Q: What does LAK ΔSCF on r2SCAN geometries give for a Ga atom (with a share of the trapped electrons; neighbours O at 1.88, 1.90 and 1.94 Å; nearest metal In at 2.86 Å; 1.31 Å from the defect) at an O vacancy (charge 0; the missing O was bonded to 2 In and 2 Ga; nearest metals Ga at 1.3 Å, In at 1.9 Å, In at 2.2 Å, Ga at 2.6 Å and Ga at 3.6 Å) in amorphous oxide of In and Ga in the atomic ratio 1:1 (remark: not checked against measurements; a learned potential made the glass)?
A: The ΔBE(Ga 2p) relative to the Ga mean in the defect-free film is -0.95 eV.

Q: What does LAK ΔSCF on r2SCAN geometries give for a Ga atom (neighbours O at 1.87, 1.88, 1.90 and 1.92 Å; nearest metal Ga at 2.94 Å; 2.16 Å from the defect) at an O vacancy (charge +2; the missing O was bonded to 3 Ga; nearest metals Ga at 1.9 Å, Ga at 2.2 Å, Ga at 2.3 Å, Ga at 3.0 Å and Ga at 3.5 Å) in amorphous oxide of Ga and Zn in the atomic ratio 5:1 (remark: not checked against measurements; a learned potential made the glass; without the cell's charged background, about 0.2 eV higher per unit of positive charge)?
A: The ΔBE(Ga 2p) relative to the Ga mean in the defect-free film is 0.56 eV.

Q: What does HSE06 ΔSCF on r2SCAN geometries give for a Ga atom (neighbours O at 1.88, 1.95, 1.97 and 2.03 Å; H at 1.58 Å; nearest metal Ga at 2.99 Å; 1.58 Å from the defect) at an O vacancy holding two H (charge 0; as two H on metals; the missing O was bonded to 1 In, 2 Ga and 1 Zn; nearest metals Ga at 2.0 Å, Ga at 2.2 Å, In at 2.3 Å, Zn at 2.8 Å and Ga at 3.4 Å) in amorphous In-Ga-Zn oxide (In:Ga:Zn = 2:3:1) (remark: not checked against measurements; a learned potential made the glass)?
A: The ΔBE(Ga 2p) relative to the Ga mean in the defect-free film is -0.33 eV.

Task: estimate the HSE06 ΔSCF on r2SCAN geometries result for a Ga atom (neighbours O at 1.80, 1.87, 1.88 and 1.88 Å; nearest metal Ga at 2.87 Å; 2.11 Å from the defect) at an O vacancy (charge +2; the missing O was bonded to 2 Ga and 2 Zn; nearest metals Ga at 2.1 Å, Zn at 2.2 Å, Ga at 2.4 Å, Ga at 3.5 Å and Zn at 3.5 Å) in amorphous oxide of Ga and Zn in the atomic ratio 2:1 (remark: not checked against measurements; a learned potential made the glass; includes a lasting rearrangement of the glass; without the cell's charged background, about 0.2 eV higher per unit of positive charge).
Answer: ΔBE(Ga 2p) relative to the Ga mean in the defect-free film 0.50 eV